HSE06 gives a Lu substitutional on Hf complexed with a Cu interstitial defect in monoclinic hafnium oxide (most favourable atomic arrangement for each defect charge) (remark: the supercell may bias an open shell's anisotropy; not checked against measurements) a formation energy relative to the unstrained crystal at -1.5% hydrostatic volume strain, charge +1, Fermi energy at the valence band edge of 216 meV, a formation energy relative to the unstrained crystal at +1.5% hydrostatic volume strain, charge +1, Fermi energy at the valence band edge of -226 meV, a formation energy at -2% (001) biaxial strain relative to the unstrained crystal, charge state +1, Fermi level at the valence band maximum of 432 meV, a formation energy at +2% (001) biaxial strain relative to the unstrained crystal, charge state +1, Fermi level at the valence band maximum of -429 meV, a formation energy relative to the unstrained crystal at -1% strain under [100] uniaxial stress, charge +1, Fermi energy at the valence band edge of 97 meV and a formation energy relative to the unstrained crystal at +1% strain under [100] uniaxial stress, charge +1, Fermi energy at the valence band edge of -101 meV.

PBEsol gives the band of the O-H stretch of OH bonded to Ru and Si (one mode per cell) at the reacting site before the step O-Ru(EtCp)* + N2H4 → O-Ru(NHNH2)* + EtCpH (earlier: Ru(EtCp)(dmpd) binds at O-H and loses dmpd as Hdmpd; dmpd = 2,4-dimethylpentadienyl) on alpha-cristobalite SiO2 (101) surface carrying 4.9 × 10¹⁴ single silanols/cm² (lateral cell size 1.6 nm²) (remark: not checked against measurements; another conformer than in r2SCAN+rVV10; rough, from few k-points) an infrared intensity per cell, sum of the two in-plane polarizations of 500 km/mol.